1. CaNiO3 (space group R-3c), (11-20) surface, 10.6 Å film: hybrid DFT (HSE06) electron affinity 6.58 eV
2. Bi1 Na2 Rb1 (space group No. 59), (100) surface, slab thickness = 10.9 Å: DFT (LDA) electron affinity 3.18 eV
3. Bi2 Pb2 S5 (space group No. 164), two-dimensional crystal, 1L nanosheet: HSE12 electron affinity 5.09 eV
4. Cs2PdH2 (space group Pnnm), (001) surface, 8.1 Å film: r2SCAN+SOC electron affinity 1.09 eV
5. BaCuMnSe3 (space group Cmcm), (110) surface, 3.8 Å film: DFT-PBEsol electron affinity 4.28 eV
6. CsCuBr3 (cesium tribromocuprate(II)) (space group No. 139), (100) surface, slab thickness = 14.6 Å: DFT-PBEsol electron affinity 5.65 eV
7. Ga1 In2 P2 Sb1 (space group No. 8), (010) surface, slab thickness = 4.2 Å: DFT (r2SCAN) electron affinity 3.54 eV
8. Fr2NiCl6 (space group Fm-3m), (110) surface, 10.9 Å film: hybrid DFT (HSE06) electron affinity 5.55 eV
9. AgInTe2 (silver indium ditelluride) (space group No. 33), (010) surface, slab thickness = 4.5 Å: DFT-PBEsol electron affinity 3.72 eV
10. N2 O1 Zr2 (space group No. 139), (100) surface, slab thickness = 10.0 Å: hybrid DFT (HSE06) electron affinity 2.13 eV
11. alpha-silver vanadium trioxide, (001) surface, slab thickness = 10.6 Å: DFT (r2SCAN) electron affinity 4.85 eV
12. Br6 Ca1 Cs1 Sb1 (space group No. 149), (11-20) surface, slab thickness = 3.7 Å: HISS electron affinity 3.92 eV
13. Cl5 Ni1 Rb2 (space group No. 107), (100) surface, slab thickness = 14.1 Å: DFT (LDA) electron affinity 5.96 eV
14. InGa4AsSb4 (space group R3m), (11-20) surface, 8.6 Å film: DFT-PBEsol electron affinity 4.02 eV
15. Lu2ZrO5, (001) film, about 11 Å thick (on the ordered crystal's own axes), with Sc for the outermost Lu: hybrid DFT (HSE06) electron affinity 1.27 eV
16. Br6 Hg1 Rb1 Sc1 (space group No. 149), (11-20) surface, slab thickness = 14.1 Å: DFT-PBEsol electron affinity 4.53 eV
17. WMoSSe3, neutral Se vacancy (site 1 of 3) in a sheet, 36-atom cell: hybrid DFT (HSE06) (remark: doubtful) electron affinity 4.36 eV
18. Al1 Cd1 Cl4 (space group No. 2), two-dimensional crystal, 1L nanosheet: DFT (LDA) electron affinity 3.77 eV
19. NaInSi2O6 (space group C2/c), (001) surface, 5.1 Å film: vdW-DF2 electron affinity 5.09 eV
20. Al2 Mn1 O8 W1 (space group No. 65), (010) surface, slab thickness = 9.7 Å: HISS electron affinity 6.30 eV
21. CuSO4, neutral O vacancy (2-fold site) in a sheet, 24-atom cell: DFT (LDA) (remark: doubtful) electron affinity 7.17 eV
22. Cl2 P1 Rh1, Te on the P site (Te_P) in a sheet, sublattice concentration 1/9: AM05 (remark: doubtful) electron affinity 5.44 eV
23. Cl6 Ge1 Sc1 Tl1 (space group No. 149), (11-20) surface, slab thickness = 6.7 Å: DFT-PBEsol electron affinity 3.63 eV
24. Hg1 Se2 Zn1 (space group No. 33), (100) surface, slab thickness = 7.2 Å: HLE16 electron affinity 5.24 eV
25. Cl1 Cs3 F2 (space group No. 164), (11-20) surface, slab thickness = 11.0 Å: r2SCAN+D4 electron affinity 0.57 eV
26. As1 Au1 O4 (space group No. 82), (100) surface, slab thickness = 12.1 Å: DFT (LDA) electron affinity 6.43 eV
27. GeBiTe3 (space group P-31m), sheet, 4 layers: DFT (LDA) electron affinity 4.75 eV
28. Ag1 Cd1 In1 Se3 (space group No. 8), (010) surface, slab thickness = 10.7 Å: DFT (r2SCAN) electron affinity 4.44 eV
29. Mg2CdZn2Se5 (space group R3m), (11-20) surface, 6.2 Å film: HLE16 electron affinity 4.11 eV
30. Mg2V2O7 (space group C2/m), (110) surface, 15.1 Å film: MS1 electron affinity 4.37 eV
31. BaV2O6 (space group P21/c), (010) surface, 10.6 Å film: DFT-PBEsol electron affinity 4.50 eV
32. TlI3 (thallous triiodide) (space group No. 62), (010) surface, slab thickness = 12.4 Å: HLE17 electron affinity 5.48 eV